Calculated properties

formula, case, functional, remark, optical permittivity along a, optical permittivity along b, optical permittivity along c
rutile TiO₂ with 1 Ti replaced by Hf in a supercell of 8 formula units, "(001) thin film, 0% in-plane biaxial strain, C2/m structure, parent rutile axes a ≤ b", PBEsol on r2SCAN+rVV10 geometries, this method missed its lab check, 6.80, 6.80, 8.11
"TiO₂/ZrO₂ superlattice (rutile phase, (001) stacking)", "5 and 1 cation planes in turn, stress-free, space group Cmcm, the ideal rutile cell's axes a ≤ b", PBEsol on r2SCAN+rVV10 geometries, this method missed its lab check; the rutile cell can't hold a distortion that may lower it, 6.73, 6.73, 7.94
rock-salt MgO supercell with 4 of its 16 Mg atoms replaced by Be, "(001) layer, ε_biaxial = -1%, one quasi-random configuration, SG P1, pseudocubic setting with a ≤ b", PBEsol on r2SCAN+rVV10 geometries, this method missed its lab check, 3.16, 3.17, 3.18
In/Ta co-substituted anatase TiO₂ with 1 In and 1 Ta on the Ti sublattice per 8 f.u., "lowest-energy configuration found, relaxed to zero stress, space group P4̄2m, parent anatase axes with a ≤ b", PBEsol on r2SCAN+rVV10 geometries, this method missed its lab check; its symmetry isn't settled, 6.26, 6.26, 5.68
"(Zn, Nb) co-doped SrTiO₃ perovskite (1 Zn and 2 Nb on Ti sites per 8 f.u.)", "most stable configuration found, fully relaxed, P4 symmetry, pseudocubic a ≤ b ≤ c", LDA, the same calculation in PBEsol on the r2SCAN+rVV10 structure missed its lab check; functionals give different space groups, 5.84, 5.84, 5.75
BaTiO₃ perovskite containing 1 barium vacancy and 1 oxygen vacancy per 8 formula units, "lowest-energy configuration found, zero stress, space group Cm, pseudocubic axes with a ≤ b ≤ c", LDA, the same calculation in PBEsol on the r2SCAN+rVV10 structure missed its lab check, 6.23, 6.23, 5.59
"TiO₂ (anatase, 8 f.u. cell, 1 Si in place of Ti)", "(101) film at +2% biaxial strain, space group Cm, the ideal anatase cell's axes", PBEsol, the same calculation in PBEsol on the r2SCAN+rVV10 structure missed its lab check, 6.50, 6.28, 6.05
Ti-site-substituted CaTiO₃ in the perovskite structure (5 Zr per 8 f.u.), "single stress-free SQS cell, P1, axes apc ≤ bpc ≤ cpc", PBEsol on r2SCAN+rVV10 geometries, this method missed its lab check, 5.13, 4.99, 5.03
Sr-site-substituted SrTiO₃ in the perovskite structure (4 Ba per 8 f.u.), "one quasi-random cell, (001) film at +1% biaxial strain, space group Ama2, pseudocubic axes a ≤ b", LDA, the same calculation in PBEsol on the r2SCAN+rVV10 structure missed its lab check; for one orientation of the dopants, 6.04, 6.04, 6.40
rutile TiO₂ codoped with 2 P_Ti and 2 N_O per 8 f.u., "energetically most favorable arrangement found, stress-free (C2), referred to the ideal rutile cell with a ≤ b", PBEsol on r2SCAN+rVV10 geometries, this method missed its lab check; the rutile cell is partly reconstructed, 5.74, 5.74, 7.44
anatase cell of 8 TiO₂ units in which aluminum replaces 2 of the titanium atoms and fluorine replaces 2 of the oxygen atoms, "most stable of the configurations tested, unstressed, P2221 space group, axes in the ideal anatase setting with a ≤ b", PBEsol, the same calculation in PBEsol on the r2SCAN+rVV10 structure missed its lab check, 5.70, 5.70, 4.74
"SrTiO₃ (perovskite, 4 f.u. cell, 1 La in place of Sr, 1 Al in place of Ti)", "lowest arrangement found, (111) film at 0% biaxial strain, space group P1, pseudocubic axes a ≤ b ≤ c", PBEsol, the same calculation in PBEsol on the r2SCAN+rVV10 structure missed its lab check; for one orientation of the dopants, 5.63, 5.73, 5.70
rutile TiO2, "(001) film at +2% biaxial strain, space group I-4, the ideal rutile cell's axes a ≤ b", LDA, the same calculation in PBEsol on the r2SCAN+rVV10 structure missed its lab check; its symmetry isn't settled, 7.05, 7.05, 8.84
Ruddlesden-Popper Sr3Ti2O7, "(001) film at -2% biaxial strain, space group Ccce, the ideal Ruddlesden-Popper cell's axes a ≤ b", PBEsol on r2SCAN+rVV10 geometries, this method missed its lab check, 5.60, 5.60, 5.20
"TiO₂/GeO₂ superlattice (rutile phase, (101) stacking)", "m = 2 and n = 1 cation layers, stress σ = 0, SG P21/c, parent rutile basis", LDA, the same calculation in PBEsol on the r2SCAN+rVV10 structure missed its lab check, 5.95, 6.11, 7.00
rutile TiO₂ codoped with 2 La_Ti and 2 Cl_O per 8 f.u., "energetically most favorable arrangement found, stress-free (P1), referred to the ideal rutile cell with a ≤ b", LDA, the same calculation in PBEsol on the r2SCAN+rVV10 structure missed its lab check; the rutile cell is probably only metastable; the rutile cell is partly reconstructed, 5.31, 5.29, 5.76
rutile TiO2 with 1 Mg for Ti and 2 Sb for Ti in 8 formula units, "lowest arrangement found, stress-free, space group Imm2, the ideal rutile cell's axes a ≤ b", LDA, the same calculation in PBEsol on the r2SCAN+rVV10 structure missed its lab check, 5.66, 5.66, 6.34
anatase TiO2 with 1 Be for Ti and 2 F for O in 16 formula units, "lowest arrangement found, stress-free, space group P1, the ideal anatase cell's axes a ≤ b", PBEsol on r2SCAN+rVV10 geometries, this method missed its lab check, 6.39, 6.48, 5.78
"TiO₂ (anatase, 8 f.u. cell, 1 Zr in place of Ti)", "(101) film at +2% biaxial strain, space group P1, the ideal anatase cell's axes", PBEsol on r2SCAN+rVV10 geometries, this method missed its lab check, 6.68, 6.30, 5.93
SrTiO₃ in its perovskite form, "(111) film clamped to the lattice of LaNiO3, space group C2/m, pseudocubic axes a ≤ b ≤ c", PBEsol on r2SCAN+rVV10 geometries, this method missed its lab check, 6.26, 6.34, 6.34
"SrTiO₃ (perovskite, 4 f.u. cell, 1 La in place of Sr, 1 N in place of O)", "most stable configuration found, fully relaxed, P1 symmetry, pseudocubic a ≤ b ≤ c", PBEsol, the same calculation in PBEsol on the r2SCAN+rVV10 structure missed its lab check, 6.50, 6.46, 7.42
PbTiO₃ in its perovskite form, "(001) film at +3% biaxial strain, space group Pmc21, pseudocubic axes a ≤ b", PBEsol on r2SCAN+rVV10 geometries, this method missed its lab check; functionals give different space groups, 6.91, 6.91, 7.35
layered Ruddlesden-Popper perovskite Ca₃Ti₂O₇, "(001) film at +2% biaxial strain, space group Cmc21, the ideal Ruddlesden-Popper cell's axes a ≤ b", LDA, the same calculation in PBEsol on the r2SCAN+rVV10 structure missed its lab check, 5.35, 5.35, 5.21
"anatase TiO₂:Ca,H (1 Ca replacing Ti, 2 interstitial H, 16-formula-unit cell)", "most stable of the configurations tested, unstressed, C2 space group, axes in the ideal anatase setting with a ≤ b", LDA, the same calculation in PBEsol on the r2SCAN+rVV10 structure missed its lab check, 6.36, 6.36, 5.90